| crystal | symmetry | method | result | experiment |
|---|---|---|---|---|
| V2Ni5O8F4 | P-1 | r²SCAN | calculated density 4.75 g/cc; cohesive energy of the solid 5.13 eV atom⁻¹ | - |
| InKCs2Sb2 | Ibam | PBE | calculated density 4.08 g/cc; energy above the convex hull of competing phases -50 meV per atom; cohesive energy of the solid 2.14 eV atom⁻¹ | - |
| Mn2O3 | C2/c | r2SCAN+U+rVV10 | calculated density 5.10 g/cc | Mn2O3 (bixbyite, Tl2O3 type, Ia-3): density 5.032 g/cm³ (298 K, X-ray density) |
| H3BOF4 | Cc | PBE | E_form -2.02 eV atom⁻¹ | - |